Computed values

crystal & system & functional & enthalpy of mixing from the two-dimensional end members Sn5S7Se3 and Ge5S7Se3 of the same structure type [meV/atom] \\
\hline
ordered Sn0.2Ge0.8S1.4Se0.6 & 2D slab & DFT (PBEsol) & 10.56 \\